Computed values

single gas-phase pair of neutral Ca and Pd atoms, lowest electronic state identified by scalar-relativistic r2SCAN → HOMO level at 0.25 Å separation -8.04 eV, HOMO level at 0.3 Å separation -7.67 eV, HOMO level at 0.35 Å separation -6.40 eV, HOMO level at 0.4 Å separation -5.27 eV, HOMO level at 0.45 Å separation -2.43 eV, HOMO level at 0.5 Å separation -2.35 eV
ordered Hf₀.₅Zr₀.₅O₂ (#65), Gd atom occupying a Hf lattice site by DD-RSH-CAM (remark: a lower state may be missing; this method missed its lab check; 4f levels left out) → charge-state transition level (0/-1) referenced to the VBM 1.34 eV, charge-state transition level (0/-1) under the CBM 5.11 eV
adsorption layer of CH₃C on the (101̄1) facet of epsilon-phase TaN with nitrogen termination, 1.12 nm² of surface per periodic cell by RPBE//rev-vdW-DF2 (remark: not checked against measurements; the surface itself rearranges; lies above a mixture of thinner and denser layers in rev-vdW-DF2) → ΔE_f per adsorbate at 8.0 nm^-2 vs. CH₄(g) and H₂(g), mean 2.87 eV
mixed H/I-terminated Si(111), made from the one-H-per-top-Si-atom surface by replacing 0.9 H per nm² with I, simulation cell with a 1.15 nm² cross-section parallel to the surface by HSE06//r2SCAN+rVV10 (remark: r2SCAN+rVV10 missed its lab check on level shifts) → vacuum potential energy step change from the unmodified surface, relative to the deep-slab potential 0.19 eV
individual H atom on an uncovered AlN(101̄0) substrate by r2SCAN+rVV10 → d_min(adatom–Al) at the saddle point of the lowest-energy hopping path 1.84 Å, height h at the TS of the most favorable hop, above the top atom of the clean surface 1.08 Å, net atomic charge from Bader analysis at the saddle of the easiest hop -0.38 e, abs(μ_spin) on the adatom (Hirshfeld, easiest-hop saddle) 0.27 μB
one In adatom on free-standing graphene with an isolated C vacancy at a biaxial tensile strain of 6%, at the top of the penetration barrier by r2SCAN+rVV10 → atom-to-midplane distance of the sheet 0.00 Å, electrons lost by In according to Bader charge analysis 1.24 e, Hirshfeld moment on In 0.07 μB, total spin moment of the cell 1 μB, d_min(In–C) 1.94 Å, distortion energy of the sheet 1.06 eV
N₂H₄* + I* → NH₂NH* + HI* step on the (321) surface of Mo by optB88-vdW//rev-vdW-DF2 (remark: not checked against measurements) → ΔE_r (each adsorbed species calculated separately) 1.33 eV
rhombohedral BaTiO₃, interstitial F atom by DD-RSH-CAM (remark: a lower state may be missing; the guest may have taken a host atom's site; this method missed its lab check) → charge-state transition level (+2/+1) referenced to the VBM 1.51 eV, charge-state transition level (+2/+1) under the CBM 3.79 eV
F atom transfer from adsorbed SiCl₂F to the Si-terminated TaSi₂(101̄2) surface, leaving SiCl₂* by rev-vdW-DF2 (remark: the saddle has no imaginary mode on a rigid slab) → F-Si bond length in the transition state (breaking bond) 2.04 Å, net Bader charge of the adsorbate at the transition state -0.78 e, zero-point energy contribution to the forward activation barrier -0.03 eV
amorphous InGaZnO4 of low density (4.75 g/cm³), Ga atom (bonded to 4 O at 1.81 to 1.91 Å) (the 2nd highest in coupling of 3 such), defect-free, quenched sample 6 by HSE06 on r2SCAN geometries (remark: such values missed their lab check; a learned potential made the glass; the sign means little, as η is near 1) → gallium-71 quadrupolar coupling C_Q -15.2 MHz
HCl(ads) on clean W(110), coverage 0.88 per nm², reacted: split into Cl (on W) and H (on W), 1 Cl-H bond opened by RPBE (remark: the same calculation in r2SCAN+rVV10 missed its lab check; other products may be lower) → energy change on reactive adsorption of the gas-phase molecule (negative if exothermic) -2.15 eV
Al₃Sc (#221), Cu3Au-type (L1_2), tensile loading in the [100] direction, zero transverse and shear stresses by r²SCAN → elastic modulus E in the small-strain limit 193 GPa